Calculated properties

| Formula | Space group | Theory | Result |
|---|---|---|---|
| Ag3Al4Y2Zn | P-4m2 | r²SCAN | elastic constant (C11) 140 GPa; elastic constant (C12) 52.7 GPa; elastic constant (C13) 74.4 GPa; elastic constant (C33) 126 GPa; elastic constant (C44) 41.9 GPa; elastic constant (C66) 39.0 GPa |
| NiO6SbZn2 | P2_1/m | r2SCAN+U | elastic constant (C44) 75.5 GPa; elastic constant (C55) 74.6 GPa; elastic constant (C66) 67.3 GPa; elastic constant (C15) 27.5 GPa; elastic constant (C25) -7.5 GPa; elastic constant (C35) 6.7 GPa |